Calculations on a pair of substitutional ruthenium (replacing copper) and interstitial oxygen atoms in Cu (Fm-3m) (3.09 Å pair in a 108-site cell, 3 host atoms common to both first shells, O–Cu coordination number 6) with r2SCAN meta-GGA (remark: not checked against measurements) yield a binding energy Eb (positive values indicate an attractive interaction) of -0.124 eV.